1. Ca₂Ga₃Mn (P6₃/mmc): r2SCAN meta-GGA mean Ca Bader volume 14.4 Å³, mean Mn Bader volume 18.3 Å³, mean Ga Bader volume 24.6 Å³
2. PS₂SeY₄ (P2/m): r2SCAN meta-GGA reflectance at 450 nm 12 %, reflectance at 550 nm 30 %, reflectance at 633 nm 65 %, reflectance at 650 nm 69 %